Calculated properties

With r2SCAN+rVV10, we obtain for a shorted FeCAP made of (001)-oriented Pca21 Hf$_{0.5}$Zr$_{0.5}$O$_2$ and (100)-oriented, oxygen-terminated IrO$_2$ electrodes (8 cation planes thick, ordered alloy, rutile IrO2 strained to fit the film, abrupt single-domain model, polarization counted from cubic fluorite, with 1 O added for each outermost cation at its top interface, polarized toward the top interface, planes counted from the interface that the polarization points away from) (remark: not checked against measurements) an out-of-plane polar cation-anion offset in cation plane 8 of 0.35 Å.